- C on N's site in a stack of monoclinic HfO2(010) between TiN(001) electrodes, in the electrode's outer plane at interface 1, at a site bonded to 5 Ti, 9.4×10¹³ per cm²: hybrid DFT (HSE06) (remark: one site in one model) charge state of the C atom by Bader charge partitioning -1.84 e
- V_O defect in the interface region of a-ZrO2 on a-SiO2, a-ZrO2 side, 2.7 Å from interface 1, site with 3 Zr nearest neighbors: DFT (r2SCAN) (remark: one site in one model; includes a wider rearrangement of the stack; not converged with the cell's size; a lower structure may be missing; the same calculation in HSE06 missed its lab check) disproportionation energy U_eff for 2 D^q → D^(q+1) + D^(q−1), q = +1 0.27 eV
- hydrogenated amorphous silicon, with 10% H (modelled as H12Si108), reaction Si-Si + HF → Si-F + H-Si of one molecule with one Si-Si bond, at one 2.45 Å bond picked for a low transition state, with the attacked Si bonded to 4 Si, and the leaving Si to 4 Si at angles of 102°, 114° and 118° to the bond: r2SCAN+rVV10 (remark: not checked against measurements; a learned potential made the glass; some cells of the glass have a lower form) initial-state energy (molecule next to the bond) referenced to the free gas and the bare glass -0.24 eV
- amorphous multicomponent oxide with In, Ga and Zn cations in a mole ratio of 3:1:1, In atom (bonded to 6 O; 3.61 Å from the defect) at interstitial H (charge -1; as H on metal; nearest metals In at 1.8 Å, Ga at 1.8 Å, In at 3.1 Å, Ga at 3.1 Å and In at 3.4 Å): LAK on r2SCAN geometries (remark: such values missed their lab check, which had only other elements; a learned potential made the glass; usually not the lowest form at this charge) ¹¹⁵In C_Q -143 MHz
- a-Al2O3 slab with 7.2 surface OH per nm², bis(ethylbenzene)molybdenum adsorbed on a full inhibitor layer of acetic acid (bound by AcOH + OH* → C2H3O2* + H2O; 5.4 per nm²), 1.11 nm² supercell: transition-state theory on HSE06-D3(BJ)//r2SCAN+rVV10 (remark: not checked against measurements; one patch of a glass that a learned potential made; the reference layer relaxed to a lower form; the slab has a lower form; with estimated vibrations) activation energy of non-dissociative desorption at 250 °C (Arrhenius) 0.68 eV, log10(k_des/s⁻¹) for molecular desorption at 150 °C 10.4, log10(k_des/s⁻¹) for molecular desorption at 250 °C 11.9, log10(k_des/s⁻¹) for molecular desorption at 350 °C 13.0
- H2S on unpassivated amorphous HfO2, coverage 0.84 per nm², reacted: split into SH (on Hf) and H (on O), 1 S-H bond opened: rev-vdW-DF2//r2SCAN+rVV10 (remark: not checked against measurements; one small patch, and a learned potential made the glass; other products may be lower) reactive adsorption energy relative to the gas-phase molecule (negative = exothermic) -1.84 eV
- the aqueous oxidation of the Ge-Si bond of GeH(SiH3)2-SiH3 (a cluster model of SiGe) by peracetic acid, 3 further explicit waters, etchant at 1 mol/L, one-step oxidation: LC-ωPBE-D3(BJ)/SMD//B3LYP-D4 (remark: this method missed its lab check; the change with temperature is unreliable; ωB97M-V's barriers for Ge and SiGe are far above those from measured etch rates) log₁₀(k_TST/s⁻¹) per bond (80 °C, [etchant] = 1 M) -7.9
- face-centered cubic Au, substitutional Mn: DFT (PBEsol) (remark: this method missed its lab check) V_rel -2.3 Å3, dE_f/dε for biaxial strain in the (111) plane, tension positive 16 meV/%, ∂E_form/∂ε for [100] uniaxial loading with free lateral relaxation, tensile strain positive 2 meV/%
- gas-phase reaction Nb(OiPr)5 → Nb(OiPr)4 + OiPr: a collision-limit estimate on ωB97M-V//PBE0-D3(BJ) (remark: not checked against measurements) log10 of the upper-bound first-order rate constant (s⁻¹) in the high-pressure limit at 200 °C -21.1, log10 of the upper-bound first-order rate constant (s⁻¹) in the high-pressure limit at 300 °C -13.7, log10 of the upper-bound first-order rate constant (s⁻¹) in the high-pressure limit at 400 °C -8.6
- gas-phase reaction SiHCl3 + N2H4 → SiCl3NHNH2 + H2: transition-state theory with Eckart tunneling on ωB97M-V//ωB97X-D3(BJ) (remark: this method missed its lab check on rates) log₁₀ reaction probability per collision (100 °C, high-pressure limit) -23.5, log₁₀ reaction probability per collision (200 °C, high-pressure limit) -19.8, log₁₀ reaction probability per collision (300 °C, high-pressure limit) -17.3, log₁₀ reaction probability per collision (400 °C, high-pressure limit) -15.4
- gas-phase reaction Pt(MeCp)(CH3)3 → Pt(CH3)2 + cyclo[C(CH3)CHCH(CH3)CHCH]: transition-state theory on r2SCAN-D4//PBE0-D3(BJ) with Lindemann falloff (remark: the same calculation in ωB97M-V missed its lab check on main-group rates) log10 of the pressure-dependent rate constant in s⁻¹ at 300 °C and 100 Pa of N2 -4.6
- W [Im-3m], freestanding 1.12-nm-thick (110)-oriented thin film, 5-atomic-layer film with current flowing along [001] at 300 K: PBEsol on rescaled r2SCAN geometries (remark: not checked against measurements) G_ball/W 18.5 G₀/nm, area-specific ballistic conductance G_bal/A 1.28 ×10¹⁵ S/m², ballistic conductance per unit area normalised by its bulk value 1.30, ratio of electrical conductivity to that of the bulk for a common constant relaxation time 1.05